Calculated properties

r²SCAN run on CmAs, (001)-oriented slab, thickness ca. 12 Å, Cm → Sn substitution at the outermost Cm positions finished: E_vac − E_F = 5.1 eV
r²SCAN run on ordered In0.75Al0.25Sb (space group #8), P-for-Sb substitution (P_{Sb}) (site 6 of 8), substituted fraction x = 1/16 finished: unit-cell parameter a = 29.72 Å, cell parameter along the b axis = 4.539 Å, cell length c = 7.858 Å, average distance from the dopant site to its 4 nearest neighbors = 2.595 Å, change in cell volume per atom = -1.925 %
HSEsol run on Na3Ca2TaO6 (space group Fddd), (001) surface, 14.6 Å film finished: ionization potential (IP) = 4.6 eV
HSE06 run on MoSi2-type Cr2Al, vanadium-for-Cr substitution, substituted fraction x = 1/18 finished: substitution energy = -1.2 eV